First-principles data

hybrid DFT (HSE06) gives a (001) slab of strontium tellurate [C2/c, No. 15] (t$_{film}$ = 8.2 Å) a calculated direct band gap of 2.993 eV.
DFT-PBEsol gives Y4Ga2N [I4/mmm] a density of electronic states g(E) within roughly 0.2 eV on either side of the Fermi level of 0.501 states/eV per atom, a G$_{Hill}$ of 36.06 GPa, a modulus of elasticity (Hill average) of 93.79 GPa, an elastic constant C$_{11}$ of 174.3 GPa, an elastic constant C$_{12}$ of 27.66 GPa and an elastic constant C$_{13}$ of 44.10 GPa.
rev-vdW-DF2 predicts that Pt$_{4}$Ca$_{4}$Si$_{3}$Ge [R3, No. 146] (remark: doubtful: it includes the strain energy of another functional's geometry) has a ΔE$_{f}$ of -0.9 eV per atom.
N12 gives a (110) slab of barium lutetium tungsten oxide Ba$_{2}$LuWO$_{6}$ [Fm-3m, No. 225] (t$_{film}$ = 5.9 Å) (remark: doubtful: it includes the strain energy of another functional's geometry) a surface formation energy of 1.1 J/m2.
hybrid DFT (HSE06) predicts that a (100) slab of magnesium lanthanum rhodium germanide MgLaRhGe$_{2}$ [I-4m2, No. 119] (t$_{film}$ = 12.5 Å) has a density of electronic states g(E) within roughly 0.2 eV on either side of the Fermi level of 0.393 states/eV per atom.
hybrid DFT (HSE06) gives a neutral Cs vacancy in cesium gallium selenide CsGaSe$_{2}$ [C2/c, No. 15] (32-atom simulation cell) (remark: doubtful: the k-mesh, or the interpolation on it, may be too coarse) a calculated largest spacing between adjacent energy levels near the Fermi level of 3.225 eV.
DFT (r2SCAN) gives the Rh-Cu-Ag compound RhCu$_{6}$Ag$_{2}$ [Imm2, No. 44] a density of 9.904 g/cc, an average nearest-neighbor distance of 2.530 angstrom, a cell parameter a of 3.799 angstrom, a b-axis lattice constant of 7.861 angstrom, a c lattice constant of 7.860 angstrom and an average bond length from Cu to its 12 closest atoms of 2.628 angstrom.
hybrid DFT (HSE06) predicts that the (11-20) surface of NiAs-type NbS [P63/mmc] (6.5 Å film) has a work function Φ of 3.9 eV.
DFT (r2SCAN) predicts that a Li atom occupying a Sc lattice site in zircon scandium orthovanadate (1 out of 6) has a cell parameter a of 6.791 angstrom, a c lattice constant of 6.136 angstrom, a ⟨d$_{NN}$⟩ (dopant site, 8-fold coordination) of 2.338 angstrom and a change in cell volume per atom of 0.639 %.
DFT (r2SCAN) predicts that Lu substituting for Y in YCuP [I41md] (1 in 10) has a density of electronic states g(E) within roughly 0.4 eV on either side of the Fermi level of 0.371 states/eV per atom.
r2SCAN+D3(BJ) gives a Bi atom occupying a Pt lattice site (site 2 of 2) in zirconium tantalum platinum selenide ZrTa$_{2}$Pt$_{2}$Se$_{10}$ [P3m1, No. 156] (1 out of 6) a density of electronic states g(E) within roughly 0.4 eV on either side of the Fermi level of 0.329 states/eV per atom.
DFT-PBEsol gives the titanium tantalum niobium carbide Ti$_{2}$TaNbC$_{2}$ [P3m1, No. 156] a density of electronic states g(E) within roughly 0.4 eV on either side of the Fermi level of 0.732 states/eV per atom.